Simulation summary

gaseous Ni(NMe2), name: (dimethylamido)nickel | B2GP-PLYP-D3(BJ)//ωB97X-D3(BJ) (remark: not checked against measurements; a ground state's spin is unsure; spin-contaminated; an electronic state is unsure) | vertical photodetachment energy of the anion 1.13 eV
vanadium–krypton neutral-atom pair in isolation, ΔE = E_pair − ΣE_atom, lowest electronic state identified | scalar-relativistic Hartree-Fock (remark: not checked against measurements) | E_int at R = 0.25 Å 8786.7 eV | E_int at R = 0.3 Å 5764.3 eV | E_int at R = 0.35 Å 4002.9 eV | E_int at R = 0.4 Å 2732.2 eV | E_int at R = 0.45 Å 1921.8 eV | E_int at R = 0.5 Å 1398.9 eV
NiSi (113) twin boundary (MnP type) | r2SCAN (remark: not checked against measurements) | grain boundary formation energy 0.99 J/m² | excess volume per area, ΔV/A 0.18 angstrom
CH₂C(ads) on Ru(10-15) | rev-vdW-DF2 | q_ads (Bader) -0.68 e | Δφ on adsorption at 1.35 nm² per adsorbate -0.13 eV | top harmonic vibrational frequency of the adsorbed species 2937 cm^-1
gaseous Mo(SiH3O)(OH)F2 | ωB97M-V//ωB97X-D3(BJ) (remark: the singlet is spin-contaminated, so the true gap may be twice this) | energy of the singlet state with respect to the triplet state 33.0 kJ mol⁻¹
gas-phase reaction Co(iPr-dad)2 → Co(CH3CH(CH3)NCHCHNCHCH3)(iPr-dad) + CH3, iPr-dad: 1,4-diisopropyl-1,4-diazabutadiene | r2SCAN-D4//PBE0-D3(BJ) (remark: not checked against measurements) | molar reaction enthalpy at 298 K 200.7 kJ mol⁻¹
amorphous Al2O3 with 7.2 OH per nm², reaction O-H* + MoCl5 → O-MoCl4* + HCl at a full inhibitor layer of ethanol (bound by EtOH + OH* → C2H5O* + H2O; 5.4 per nm²), 1.11 nm² cell | r2SCAN+rVV10 (remark: not checked against measurements; from a constrained structure, not a true saddle; one patch of a glass that a learned potential made; the slab has a lower form) | ΔETS (vs. separated reactants) 0.95 eV | transition-state energy relative to the adsorbed state 1.97 eV | ΔE‡ shift of the TS level by the inhibitor (inhibited − uninhibited, best site on each) 2.26 eV
Si0.5Ge0.5(100)-(2×1), with one H on each dimer atom, reaction Ge-H* + PCl3 → Ge-Cl* + PHCl2, 1.22 nm² cell, gas at 10 Pa | transition-state theory on optB88-vdW//r2SCAN+rVV10 (remark: r2SCAN+rVV10 missed its lab check on sticking probabilities; a lower path may exist; one random arrangement of the alloy) | Arrhenius activation energy of the reaction from the adsorbed state at 250 °C 1.05 eV | common logarithm of the forward reaction rate coefficient (per second, from the adsorbed state) at 250 °C 1.9 | log10 of the reverse rate constant in s⁻¹ at 250 °C -1.6 | log10 of the reaction probability at 250 °C -10.8
asymmetric 61.9° grain boundary (1 -5 5)/(-7 -1 1) (Σ17) in CsCl-type RuAl | r2SCAN (remark: not checked against measurements; a lower structure may exist) | grain boundary formation energy 1.63 J/m²
bare (100) face of TiN, full inhibitor layer of dichlorodimethylsilane (bound by SiMe2Cl2 → SiC2H6Cl* + Cl*), 1.78 nm² slab cell, inhibitor loading 1.7 molecules/nm² | RPBE//r2SCAN+rVV10 (remark: r2SCAN+rVV10 missed its lab check on layers' densities and losses; its electronic state is in doubt) | mean reaction energy, ΔE_rxn, per molecule 0.17 eV | ΔE_rxn for re-adsorbing the most weakly bound molecule 0.39 eV
GeMe4 adsorbed on α-cristobalite SiO2(101) with 4.9 single silanols per nm², 0.61 intact molecules per nm² | r2SCAN+rVV10 | adsorbate net charge from Bader analysis 0.03 e | vacuum level shift upon adsorption -0.12 eV
gas-phase reaction Zr(MeCp)(OH)3 → Zr(MeCp)(OH)2 + OH | ωB97M(2)//PBE0-D3(BJ) (remark: not checked against measurements) | BDE_298 492.9 kJ mol⁻¹
gaseous SbH, name: antimony monohydride | ωB97M-V//ωB97X-D3(BJ) | weight of Sb-centered 5p orbitals in the vertical-ionization hole orbital 99 % | rms radius of the orbital vacated by ionization without geometry relaxation 1.6 angstrom
unsupported (100) thin film of β-phase (C2/m) Ga₂O₃ with a thickness of 6 cation layers, indexed on a 12.2 × 3.0 × 5.8 Å cell, 2×1 cell, with 1 × (3 O replaced by 2 N) on each face per 35 Å² cell | one-shot HSE06 on r2SCAN+rVV10 orbitals and geometries (remark: not checked against measurements) | surface energy (mean of both faces, relative to the crystal and free NH3 and H2O at 0 K) 2.42 J/m² | energy relative to the bulk β (C2/m) phase and free NH3 and H2O at 0 K 445.2 meV per cation | reaction energy per 3 O replaced by 2 N in the bare film, consuming NH₃ and releasing H₂O (negative if favorable) 4.155 eV | ionization potential change ΔI compared with the bare slab (bulk valence band top to vacuum level, both faces averaged) 0.75 eV
ferroelectric orthorhombic hafnium oxide, V_O–Ti_Hf complex, most stable geometry for each charge state | r2SCAN (remark: the supercell may bias an open shell's anisotropy; not checked against measurements) | lowest principal value of the defect elastic dipole, q = +1, Fermi energy at the valence-band maximum (expansion positive) -10.7 eV | median eigenvalue of Pij for q = +1 and EF = Ev (positive = lattice expansion) -5.1 eV | highest principal component of the elastic dipole tensor, P_max (charge state +1, Fermi level at the valence band maximum, positive for expansion of the host) 1.3 eV
second transition state in the aqueous cleavage of the Si-O bond of Si(OSiH3)2(CH3)-OSiH3 (a cluster model of a low-k organosilicate) by HF with H3PO4, 3 further explicit waters, etchant at 1 mol/L, its parts already together, associative path; at this point: 2 H transfers | ωB97M-V/SMD//B3LYP-D4 | Si-O WBO (bond to leaving group) 0.43 | central Si atomic charge (IAO) 1.80 e | leaving O atom charge (IAO) -0.93 e